Si$_{2}$CGe(100) (space group Pmn2$_{1}$, No. 31), 6.9 Å film
functional: PET-OMat-S (machine-learned potential)
surface energy: 1.10 J/m²

SnZrTe(100) (space group P4/nmm, No. 129), 8.2 Å film
functional: DFT-PBE
surface energy: 0.83 J/m²

C49-titanium disilicide(001), 9.0 Å film
functional: DFT-PBE
surface energy: 1.58 J/m²

CoFe (space group P21/m), (010) surface, 8.0 Å film
functional: PET-OMat-S (machine-learned potential)
surface energy: 2.34 J/m²